DFT results

orthorhombic SnSe [#62] by r²SCANh => calculated smallest direct band-gap energy E_g,dir 1.80 eV [expt.: smallest direct gap 1.2 eV (orthorhombic, 300 K)]